Computed values

According to r2SCAN, moly disilicide in I4/mmm (remark: not checked against measurements) has an area-normalised bulk conductance in the ballistic limit ([1-10] direction, 300 K) of 0.113 ×10¹⁵ S/m².

At the HISS level, interstitial H near the interface of Al2O3 on GaN(0001) (5.1 Å into the amorphous Al2O3 from interface 1, the Ga face, (0001), of GaN against Al2O3, bonded to 1 O at charge +1, bonded to 1 Al at charge -1) (remark: one site in one model; one charge is only metastable; includes a wider rearrangement of the stack; the H stays a proton, with its electrons on the stack's own atoms; the same calculation in HSE06 missed its lab check) shows an energy of the +1/0 transition level relative to the valence-band edge of GaN of 5.63 eV.

At the DD-PBE0 on HSE06 geometries level, C on O's site next to C on O's site in alpha-quartz SiO2 in P3221 (charge +1, spin 1/2, about C1 symmetry, nucleus: O with 2 Si at 1.57 to 1.64 Å, 2.87 Å from the atom with the most spin) (remark: this charge is never the stable one) shows a ¹⁷O hyperfine coupling (A<sub>xx</sub> + A<sub>yy</sub> + A<sub>zz</sub>)/3 of -3.57 MHz, an anisotropic ¹⁷O hyperfine coupling constant b (A∥ = a + 2b) of -6.51 MHz, an electric quadrupole interaction constant eQV_zz/h of O-17 of -4.98 MHz and a ∫(ρ↑ − ρ↓) dV over the atom's Voronoi cell of 0.034 electrons.

According to B2GP-PLYP-D3(BJ)//ωB97X-D3(BJ), the gas-phase dissociative ionization e⁻ + c-C3F6 → C3F5 (SMILES F[C]1C(F)(F)C1(F)F) + F⁺ + 2 e⁻ (parent molecule: hexafluorocyclopropane) (remark: this method's mean absolute error is over its lab check's limit) has a minimum energy thermochemically required for the reaction at 0 K of 22.28 eV.

According to r²SCAN+rVV10, an I atom (bonded to Hf, and to Cu of the surface; one of 2 alike) of intact adsorbed HfI4 on pristine copper (111) substrate (adsorbate coverage of 1.14 per nm²) has an I–Hf bond length of 2.83 Å, an I–Cu bond length to the surface of 2.76 Å and a z coordinate relative to the highest non-hydrogen atom of the slab without adsorbate of 2.9 Å.

At the r²SCAN+rVV10 level, Hf-doped zinc-blende GaN (18.8% of cation sites) with 6.25% compensating cation vacancies (relaxed lattice parameters and positions (zero stress), one Ga<sub>36</sub>Hf<sub>9</sub>N<sub>48</sub> SQS, no configurational averaging) shows a volume per cation site of 23.76 Å^3.

According to PBE0-D3(BJ)//ωB97X-D3(BJ), gas-phase negative ion formation via e⁻ + AsF<sub>2</sub>Cl → AsF<sub>2</sub> + Cl⁻ (remark: not checked against measurements) has a minimum energy thermochemically required for the reaction at 0 K of -0.05 eV.

According to B2GP-PLYP-D3(BJ)//ωB97X-D3(BJ), dissociative ionization of gas-phase CH<sub>2</sub>ClI by electron impact to give CH<sub>2</sub>I⁺ + Cl + 2e⁻ (remark: this method's mean absolute error is over its lab check's limit) has a minimum energy thermochemically required for the reaction at 0 K of 11.58 eV.

At the B3LYP-D4/C-PCM level, intermediate 2 of the aqueous Si(NH<sub>2</sub>)<sub>2</sub>F-NHSiH<sub>3</sub> + OH⁻ reaction (silicon nitride cluster model, Si–N cleavage) (4 further explicit waters, etchant at 1 mol/L, associative path; at this point: adduct) shows an interatomic distance r(Si-N) for the bond to the departing group of 2.089 Å, an interatomic distance between Si and O in the new bond of 1.658 Å and an angle of the new bond relative to the bond to the leaving group of 88 °.

According to r²SCAN+rVV10, the reaction Si-H + H2O → Si-OH + H2 of one molecule with one Si-H bond in Si<sub>44</sub>N<sub>62</sub>H<sub>26</sub> model of a-SiN:H with 20% hydrogen content (local environment of one 1.48 Å bond selected for low product-state energy: target Si linked to 1 H and 3 N, outgoing H to 1 Si) (remark: the glass is a bond-switching model) has a calculated E<sub>g</sub> (Γ point, unreacted cell without the molecule) of 3.54 eV, a calculated Γ-point band gap of the supercell in the pre-reaction complex of 3.53 eV, a calculated band gap E<sub>g</sub> at Γ for the transition structure of 3.53 eV and a calculated E<sub>g</sub> (supercell, Γ, product state) of 3.53 eV.

According to transition-state theory with Eckart tunneling on ωB97M-V//ωB97X-D3(BJ), ligand exchange between SnCl<sub>4</sub> and SiH<sub>3</sub>N(CH<sub>3</sub>)<sub>2</sub> to give Sn(N(CH<sub>3</sub>)<sub>2</sub>)Cl<sub>3</sub> and SiH<sub>3</sub>Cl in the gas phase (remark: not checked against measurements) has a log10 of the high-pressure-limit rate constant (cm³ molecule⁻¹ s⁻¹) at 100 °C of -20.4, a log10 of the high-pressure-limit rate constant (cm³ molecule⁻¹ s⁻¹) at 200 °C of -19.4, a log10 of the high-pressure-limit rate constant (cm³ molecule⁻¹ s⁻¹) at 300 °C of -18.8 and a log10 of the high-pressure-limit rate constant (cm³ molecule⁻¹ s⁻¹) at 400 °C of -18.2.

At the rev-vdW-DF2 level, the transition state for diffusion of N into the Si-terminated MnP-type RhSi(011) surface (axes b < a < c, 1.3 N atoms/nm², between its most stable site up to 2.15 Å deep and that 2.15 to 4.3 Å deep) (remark: a whole plane shifted sideways, so it may depend on the slab's size) shows a largest atomic displacement in the host lattice of 0.60 Å and a lattice distortion energy of the host of 1.40 eV.

At the PBEsol level, layered hexagonal (held flat) ZnO with uncompensated vacancies on 2.08% of the O sites (Zn<sub>48</sub>O<sub>47</sub> supercell, zero stress) (remark: not checked against measurements) shows an a-axis lattice constant of 3.398 Å and a cell parameter c of 4.491 Å.

According to HSE06, the Li<sub>Zn</sub>–v<sub>O</sub> center in indium gallium zinc oxide in P2/m (ordered cations, at the O site with nearest neighbours 3 In + 1 Zn (d<sub>avg</sub> = 2.12 Å), spin moment 1 μB in the 0 charge state and 0 μB in the -1 charge state) (remark: one charge is never the lowest (negative U)) has an acceptor ionization energy (0/−) of 2.86 eV and an E<sub>c</sub> − ε(0/−) of 0.16 eV.

According to ωB97M-V//PBE0-D3(BJ), the gas-phase reaction ZnCl(NEtMe) → Zn(NEtMe) + Cl has a BDE_298 of 453.3 kJ/mol, a reaction Gibbs free energy at 298 K and 1 bar of 413 kJ/mol, a reaction Gibbs free energy at 500 K and 1 bar of 384 kJ/mol and a reaction Gibbs free energy at 700 K and 1 bar of 355 kJ/mol.

According to ωB97M-V/SMD//B3LYP-D4, TS1 for Si–Ge bond cleavage in Si(GeH<sub>3</sub>)<sub>2</sub>(OH)-GeH<sub>3</sub> (SiGe cluster model) by aqueous OH⁻ (3 further explicit waters, etchant at 1 mol/L, associative path; at this point: Si-O forms) has a Si–Ge(leaving group) Wiberg bond index of 0.93, an intrinsic atomic orbital (IAO) charge on the Si center of 0.71 e, an IAO charge on the leaving Ge of 0.19 e and a WBI of the forming Si–O bond of 0.11.

At the DD-PBE0 level, oxygen vacancy in amorphous mixed In–Zn oxide, metal ratio In:Zn = 1:3 (153-atom cell, configuration 5, Fermi energy at the conduction band edge, ½O<sub>2</sub> reference) (remark: a learned potential made the glass; not checked against measurements) shows a sum of the lowest formation energy and the long-range migration barrier, charge +2 of 3.93 eV.

At the B2GP-PLYP-D3(BJ)//ωB97X-D3(BJ) level, the gas-phase ion-pair formation e⁻ + GaH2(NHMe) → GaH2⁻ + NHMe⁺ (rearranged) + e⁻ (remark: not checked against measurements) shows a minimum energy thermochemically required for the reaction at 0 K of 8.62 eV.

According to RPBE//rev-vdW-DF2, the loss of one H atom from adsorbed CH<sub>2</sub>CH to the Mo(111) surface, leaving C<sub>2</sub>H<sub>2</sub>* and H* has a forward activation barrier from the adsorbed reactant of 0.51 eV.

According to LAK on r²SCAN geometries, an O atom (bonded to 1 In and 2 Ga; 2.70 Å from the defect) at an O vacancy (charge 0; the missing O was bonded to 3 Ga; nearest metals Ga at 1.5 Å, Ga at 1.6 Å, Ga at 2.2 Å, Ga at 3.5 Å and Ga at 3.9 Å) in In-Ga-O in the amorphous phase (In:Ga at. ratio 1:5) (remark: such values missed their lab check; a learned potential made the glass) has a C_Q(¹⁷O) of 5.28 MHz.

According to CCSD(T)//ωB97X-D3(BJ), gaseous TiI (name: titanium monoiodide) (remark: not checked against measurements) has an adiabatic IE of 6.75 eV and an adiabatic electron affinity (EA_a) of 1.45 eV.

According to harmonic transition-state theory on r²SCAN+rVV10//rev-vdW-DF2, scission of surface-bound CH<sub>3</sub>OH into surface-bound CH<sub>3</sub> and OH on Ir(111) predosed with F to 13.6 atoms/nm² (1.03 nm² of surface per periodic cell) (remark: the same calculation in rev-vdW-DF2 missed its lab check on clean surfaces' barriers; only an estimate, as no saddle converged) has a log10 k<sub>fwd</sub> (s⁻¹) at 200 °C of -0.3, a log10 k<sub>fwd</sub> (s⁻¹) at 300 °C of 1.9, a log10 k<sub>fwd</sub> (s⁻¹) at 400 °C of 3.4 and a log₁₀(k_−1/s⁻¹), reverse step, per site with θ = 1 for each reacting adsorbate, T = 300 °C of 6.5.

At the HSE06 ΔSCF level, a Si atom (bonded to 4 O at 1.60 to 1.62 Å; 6.1 Å into the amorphous SiO2 from the interface) in a stack of SiO<sub>2</sub>/Si(001) (model 4) (remark: atoms' shifts narrowly missed their lab check; one small model of the interface; the frozen core made Si's shifts 12% too large in test molecules; includes this model's interface dipole) shows a ΔE<sub>B</sub>(Si 2p) referenced to the average line position inside the silicon of 4.24 eV.

At the r²SCAN+rVV10 level, monoclinic (P21/c) ZrO<sub>2</sub> where Al occupies 6.25% of the cation sites and F occupies 3.12% of the anion sites (relaxed lattice parameters and positions (zero stress), one Zr<sub>30</sub>Al<sub>2</sub>O<sub>62</sub>F<sub>2</sub> SQS, no configurational averaging) shows an average Z*<sub>Born</sub>(Al) of 3.43 e, an average Z*<sub>Born</sub>(Zr) of 5.25 e, an average Z*<sub>Born</sub>(O) of -2.60 e and an average Z*<sub>Born</sub>(F) of -1.49 e.

At the rev-vdW-DF2 level, a bilayer of MoSSe (Se-Mo-S from the bottom) on WSe2 in AbA AbA stacking (stacking notation starts at the bottom, capitals mark anions, common in-plane lattice imposed on the layers) (remark: not checked against measurements) shows a dipole potential step (upper vacuum relative to lower vacuum) of -749.1 mV.

At the r2SCAN level, the bcc Mo(110)/TiN(111)/bcc Mo(110) junction with 3 atomic layers of N-terminated rock-salt TiN (listed bottom to top, 10:9:10 surface-cell match, strain ≤ 0.9%, close-packed rows parallel) (remark: an idealized interface) shows an areal Bader charge density of the bottom Mo of 9.5 e/nm², an electrons lost per unit area by the TiN (Bader analysis, negative if gained) of -19.1 e/nm² and an areal Bader charge density of the top Mo of 9.5 e/nm².

According to r²SCAN+rVV10, Y/Ta co-substituted Pca2₁ HfO<sub>2</sub> (Y on 6.25% of cation sites, Ta on 6.25% of cation sites) ((001) film, -2% biaxial strain, one Hf<sub>28</sub>Y<sub>2</sub>Ta<sub>2</sub>O<sub>64</sub> SQS) (remark: not checked against measurements) has an a-axis lattice constant of 5.134 Å, a b of 4.929 Å and a cell parameter c of 5.125 Å.

At the optB88-vdW//rev-vdW-DF2 level, decomposition of adsorbed Ir(PF<sub>3</sub>)<sub>4</sub> to adsorbed Ir(PF<sub>3</sub>)<sub>3</sub> and adsorbed PF<sub>3</sub> on Al/Ir-terminated IrAl(110) (remark: this method puts whole depositions too far uphill) shows a ΔE<sub>rxn</sub> (species adsorbed separately) of -2.23 eV.

At the DD-PBE0 level, the chlorine-on-oxygen substitutional defect in amorphous indium-gallium-zinc oxide (In:Ga:Zn molar ratio of 3:2:1) (in place of O that had bonds to Ga (1.89 Å), Zn (1.94 Å) and In (2.18 and 2.49 Å), n-type limit (E<sub>F</sub> at CBM), ½Cl<sub>2</sub> and ½O<sub>2</sub> reservoirs) (remark: a learned potential made the glass; not checked against measurements; one site in one model) shows a formation energy of the defect in the +1 charge state of 2.32 eV and a formation energy of the defect in the -1 charge state of 4.20 eV.

At the LAK + Boltzmann transport with a constant mean free path level, Rh5Ga2As in Pbam (r2SCAN structure, axes c < a < b) (remark: the same calculation in r2SCAN missed its lab check) shows a single-band carrier concentration at 295 K from the absolute value of the mean R<sub>H</sub> of 7.36 ×10²² cm⁻³ and a μ<sub>H</sub>(295 K) per nm of mean free path of 0.476 cm² V⁻¹ s⁻¹.

According to ωB97M-V//ωB97X-D3(BJ), the gas-phase dissociation HfEtCl⁻ → HfCl⁻ + C2H5 (remark: not checked against measurements) has an E<sub>diss</sub> at 0 K of 3.30 eV.

According to transition-state theory on rev-vdW-DF2//r²SCAN+rVV10, the reaction O-H* + HfCl4 → O-HfCl3* + HCl at a full inhibitor layer of trimethoxy(propyl)silane (bound by Si(nPr)(OMe)3 + H* → SiC5H13O2* + CH4O; 1.6 per nm²) on amorphous Ta<sub>2</sub>O<sub>5</sub> with 4.7 OH/nm² (1.27 nm² supercell, gas pressure 10 Pa) (remark: not checked against measurements; one patch of a glass that a learned potential made; the slab has a lower form; with estimated vibrations) has an Arrhenius activation energy E<sub>a</sub> with the adsorbed state as initial state, T = 250 °C of 0.68 eV, a log10 of the rate constant from the adsorbed state in s⁻¹ at 250 °C of 6.5, a log10 of the back-reaction rate constant in s⁻¹ at 250 °C of 9.6, an E<sub>a</sub>,des of the gaseous product at 250 °C (Arrhenius) of 0.29 eV, a log10 of the desorption rate constant of the gaseous product in s⁻¹ at 250 °C of 12.7 and a base-10 logarithm of the reactive sticking coefficient, 250 °C of 0.0.